Computed values

r2SCAN+U gives Mg4Fe3SnP16O48 (P-1) a calculated bandgap energy of 3.50 eV.
r²SCAN predicts that monoclinic As1 La1 O3 (P2_1/m, no. 11) has a mass density of 6.13 g cm⁻³, a ΔE vs. competing phases of -34 meV/atom and an E_coh per atom of 5.73 eV/atom.
r²SCAN predicts that a neutral O vacancy in Sc3GaO6 (R-3) (O-rich) has an E_f of 6.14 eV.
r²SCAN gives cubic In1 Li2 Rh1 (F-43m, no. 216) a mass density of 6.26 g cm⁻³, a ΔE vs. competing phases of -28 meV/atom, an E_coh per atom of 3.15 eV/atom and a D(EF) of 0.33 per eV per atom.
r2SCAN+rVV10 predicts that cubic Ce3 Pt3 Sb4 (I-43d, no. 220) has a bulk modulus K of 109 GPa.
HSE predicts that tetragonal Ge1 Hf3 O8 (I-42m, no. 121) has a calculated bandgap energy of 6.37 eV.
r²SCAN predicts that monoclinic Al3 Cu6 Li1 (P2_1/m, no. 11) has a mass density of 6.25 g cm⁻³, a ΔE vs. competing phases of 39 meV/atom, an E_coh per atom of 3.76 eV/atom and a D(EF) of 0.25 per eV per atom.
r²SCAN gives the (1 1 0) surface plane of tetragonal In1 O48 Rh7 Sr16 Ta8 (I4/m, no. 87) a γ_surf of 1.36 J m-2.